Simulation summary

When Pt5AlP in P4/mmm is calculated with DFT (PBEsol), the density of states within about 0.4 eV of the Fermi level is 0.202 states/eV per atom.
When B substituting for Al (site 1 of 2) in In2Ga2Al3Sb7 in Imm2 (1 in 6) is calculated with DFT (PBEsol), the computed widest gap near the Fermi level is 0.247 eV and the computed gap between filled and empty levels is 0.247 eV.
We ran SevenNet-l3i5+D3(BJ) (machine-learned potential) on HfAg2Cl6 in P-31m and found that its formation energy is -1.31 eV/atom.
When the (1 0 0) face of In5Pt in I4/mcm (film 7.0 angstroms in thickness) is calculated with rev-vdW-DF2, the work function is 4.22 eV.
When a 2D slab of Ge2SnF8 in C2/m (2-layer) is calculated with rVV10, the hole mass (harmonic mean over directions) is 2.097 m_e.
When a Mg-for-Mn substitution (MgMn) in AlMn in Pm-3m (1 out of 16) is calculated with r2SCAN meta-GGA, the substitution energy is 0.97 eV.
When the (1 0 1) face of gamma-CuTi-type AgTi (film 8.1 angstroms in thickness) is calculated with HSE06 hybrid DFT, the computed band gap is 0.00 eV.
We ran r2SCAN+SOC on WZrPdSe6 in Cm and found that its density of states within about 0.2 eV of the Fermi level is 0.206 states/eV per atom.
When the (1 0 0) face of Ti2ZrScP2 in I4mm (film 7.3 angstroms in thickness) is calculated with HSE12s, the work function is 3.60 eV.
When GaInScN3 in Cm is calculated with r2SCAN+rVV10+SOC, the computed widest gap near the Fermi level is 1.738 eV and the computed gap between filled and empty levels is 1.738 eV.
We ran HSE06 hybrid DFT on a neutral Ge-site vacancy (VGe) (site 4 of 6) in ordered Sn0.4375Ge0.375Si0.1875 in Pm (32-atom supercell) and found that its computed gap between filled and empty levels is 0.000 eV.
When a neutral Nb-site vacancy (VNb) in NbAlBa2O6 in P4/mmm (40-atom simulation cell, with respect to the elemental phases) is calculated with DFT (PBEsol), the formation energy is 14.57 eV.
When the (1 0 0) face of LaS2 in Pnma (film 8.0 angstroms in thickness) is calculated with DFT (PBEsol), the surface energy is 0.67 J/m2.
We ran PET-MAD-S 1.6 (machine-learned potential) on a neutral B-site vacancy (VB) in Ir7Y3B2 in C2/m (36-atom simulation cell, with respect to the elemental phases) and found that its formation energy is 1.88 eV.
When Ba5Sb4 in P21/c is calculated with HSEsol, the computed widest gap near the Fermi level is 0.683 eV and the computed gap between filled and empty levels is 0.683 eV.
When Mo6Nb2Ti in P-1 is calculated with SevenNet-l3i5 (machine-learned potential), the volume is 16.3 Å³/atom.